At the r2SCAN level, the (001) surface of Ag₃In(PO₄)₂ [C2/m, No. 12] shows a surface energy of 0.6 J/m².